Within r²SCAN, cubic silver metaniobate is found to have an electron effective mass m* of 0.42 m_e.
wurtzite cadmium(II) selenide (space group P63mc, No. 186) ([11-20] axis strained by +3%, remaining dimensions unchanged) was studied in DFT-LDA, where its mean nearest-neighbour distance equals 2.630 angstrom, its shortest Se nearest-neighbour distance equals 2.630 angstrom and its longest Se–X distance (X = first-shell neighbor) equals 2.639 angstrom.
ordered W0.2Mo0.8 (space group R-3m, No. 166) was studied in GGA-PBEsol, where its lattice constant a equals 2.974 angstrom, its c lattice constant equals 30.98 angstrom, its ρ_calc equals 11.91 g/cc and its mean nearest-neighbour distance equals 2.681 angstrom.
Within MACE-MPA-0 (machine-learned potential), Sr2LaIrO6 (space group R-3, No. 148) is found to have a formation energy of -2.44 eV per atom.
Within HSE, PbBi2HfO6 (space group R32, No. 155) (at a pressure of 6 GPa) is found to have a computed E_gap of 1.60 eV.
Within r²SCAN, HfSnO4 (space group Pnc2) is found to have a computed lowest direct band-gap energy E_dir of 3.751 eV.
Within GGA-PBEsol, Ba2LaCu2NbO8 (space group P4/mmm, No. 123) is found to have a formation energy of -2.47 eV per atom.
Within GGA-PBEsol, Zn3SSe2 (space group P3m1, No. 156) ([1-100] axis strained by +1%, remaining dimensions unchanged) is found to have a computed lowest direct band-gap energy E_dir of 1.270 eV.